TiCo₃ (0001) [R3̄m], t_film = 6.1 Å by r2SCAN (remark: doubtful) => N(E) within ~0.2 eV of E_F 0.799 states/eV per atom, spin polarization near E_F -67.07 %, maximum local spin moment 1.605 μB
V₃WAl₂C₂ (112̄0) [P3m1], t_film = 4.4 Å by HSE06 => N(E) within ~0.2 eV of E_F 0.223 states/eV per atom
Pd₂Au₂Bi, (100)-cut slab, approximately 14 Å thick, indexed in the unit cell of the ordered structure by optPBE-vdW => N(E) within ~0.2 eV of E_F 0.504 states/eV per atom
orthorhombic Ti₃Sn (110), t_film = 15.0 Å by PBEsol => N(E) within ~0.2 eV of E_F 1.269 states/eV per atom
TiSiSb (100) [P4/nmm], t_film = 10.8 Å by LDA => N(E) within ~0.2 eV of E_F 0.663 states/eV per atom
W4Rh5Zn [P4/mmm] by LDA => N(E) within ~0.2 eV of E_F 0.483 states/eV per atom
CaAu2Al [Pnma], (100) surface, 7.5 Å film by LDA => N(E) within ~0.2 eV of E_F 0.497 states/eV per atom
Ba3Ga2Ge2 [Immm], (010) surface, 12.4 Å film by r2SCAN+SOC => N(E) within ~0.2 eV of E_F 0.526 states/eV per atom